Computed values

Formula & Symmetry & Method & Result \\
\hline
Sc$_{2}$MgGeN$_{4}$ & I$\bar{4}$2m & r²SCAN & theoretical density 3.822 g/cc; average distance from each atom to its closest neighbor 1.969 Å; unit-cell parameter a 4.789 Å; c lattice constant 9.203 Å; average distance from the Ge site to its 4 nearest neighbors 1.887 Å \\
HgAt$_{2}$ & P4$_{2}$/nmc & HSE06+D3 & theoretical density 7.731 g/cc; average distance from each atom to its closest neighbor 2.904 Å; unit-cell parameter a 4.525 Å; c lattice constant 13.02 Å; average distance from the Hg site to its 4 nearest neighbors 2.904 Å \\
NiAl$_{2}$Si & P6$_{3}$/mmc & r²SCAN & theoretical density 4.208 g/cc; average distance from each atom to its closest neighbor 2.425 Å; unit-cell parameter a 4.129 Å; c lattice constant 7.523 Å; average distance from the Al site to its 11 nearest neighbors 2.664 Å \\
PtK$_{2}$Se$_{2}$ & Immm & r²SCAN & theoretical density 5.284 g/cc; average distance from each atom to its closest neighbor 2.834 Å; unit-cell parameter a 3.765 Å; b 7.404 Å; c lattice constant 9.723 Å; average distance from the Se site to its 2 nearest neighbors 2.493 Å \\
AlSiS$_{3}$ & P$\bar{3}$1m & HSE06+D3 & theoretical density 2.530 g/cc; average distance from each atom to its closest neighbor 2.193 Å; unit-cell parameter a 5.905 Å; c lattice constant 6.574 Å; average distance from the Al site to its 6 nearest neighbors 2.453 Å \\
Al$_{2}$AgAu$_{2}$La & P$\bar{3}$m1 & r²SCAN & theoretical density 9.363 g/cc; average distance from each atom to its closest neighbor 2.742 Å; unit-cell parameter a 4.433 Å; c lattice constant 7.240 Å; average distance from the La site to its 14 nearest neighbors 3.433 Å \\
ZnPdPtHf & I$\bar{4}$m2 & r²SCAN & theoretical density 14.28 g/cc; average distance from each atom to its closest neighbor 2.792 Å; unit-cell parameter a 4.074 Å; c lattice constant 7.640 Å; average distance from the Hf site to its 12 nearest neighbors 2.822 Å \\
HgAg$_{2}$GeS$_{2}$TeSe & P1 & r²SCAN & theoretical density 6.111 g/cc; average distance from each atom to its closest neighbor 2.424 Å; unit-cell parameter a 5.846 Å; b 5.878 Å; c lattice constant 7.251 Å; average distance from the Ge site to its 4 nearest neighbors 2.371 Å \\
NbInTlCsTe$_{4}$ & I222 & r²SCAN & theoretical density 5.471 g/cc; average distance from each atom to its closest neighbor 2.962 Å; unit-cell parameter a 8.251 Å; b 8.405 Å; c lattice constant 9.238 Å; mean bond length at the Tl site for 4-fold coordination 3.453 Å \\
HgBeS$_{2}$ & Pmc2$_{1}$ & HSE & theoretical density 5.889 g/cc; average distance from each atom to its closest neighbor 2.221 Å; unit-cell parameter a 3.689 Å; b 6.688 Å; c lattice constant 6.257 Å; average distance from the Hg site to its 4 nearest neighbors 2.541 Å \\
NiPt$_{3}$Mo$_{2}$ & P$\bar{6}$m2 & GGA-PBEsol & theoretical density 16.11 g/cc; average distance from each atom to its closest neighbor 2.672 Å; unit-cell parameter a 2.763 Å; c lattice constant 13.03 Å; average distance from the Pt site to its 12 nearest neighbors 2.729 Å \\
TlSrCsI$_{6}$ & P312 & r²SCAN & theoretical density 4.028 g/cc; average distance from each atom to its closest neighbor 3.151 Å; unit-cell parameter a 8.167 Å; c lattice constant 8.465 Å; average distance from the Tl site to its 6 nearest neighbors 3.029 Å \\
AgLuFr$_{2}$I$_{5}$Br & I4mm & r²SCAN & theoretical density 5.670 g/cc; average distance from each atom to its closest neighbor 3.171 Å; unit-cell parameter a 8.494 Å; c lattice constant 11.72 Å; mean bond length at the Br site for 2-fold coordination 2.851 Å; mean bond length at the I site for 2-fold coordination 3.005 Å \\
InIr$_{2}$Ti & Fm$\bar{3}$m & r²SCAN & theoretical density 14.29 g/cc; average distance from each atom to its closest neighbor 2.744 Å; unit-cell parameter a 6.336 Å; average distance from the Ir site to its 8 nearest neighbors 2.744 Å \\
GaAlAgKS$_{4}$ & I$\bar{4}$ & r²SCAN & theoretical density 3.264 g/cc; average distance from each atom to its closest neighbor 2.409 Å; unit-cell parameter a 5.299 Å; c lattice constant 13.47 Å; mean bond length at the Ga site for 4-fold coordination 2.308 Å; mean bond length at the Al site for 4-fold coordination 2.279 Å \\
TiZr$_{3}$Hf$_{2}$N$_{6}$ & P$\bar{6}$2m & r²SCAN & theoretical density 9.164 g/cc; average distance from each atom to its closest neighbor 2.242 Å; unit-cell parameter a 5.426 Å; c lattice constant 5.419 Å; average distance from the Ti site to its 6 nearest neighbors 2.229 Å \\